{"formula": "a layer of atomic F on the Ni/Si-terminated NiSi(010) surface", "case": "axes b < a < c, 5.2 F atoms/nm²", "xc": "r2SCAN+rVV10 on rescaled rev-vdW-DF2 geometries", "remark": "the same calculation in rev-vdW-DF2 missed its lab check on pure metals", "mean adsorption energy per F atom (F taken from gaseous HF minus ½ H2, negative if exothermic) [eV]": -1.77}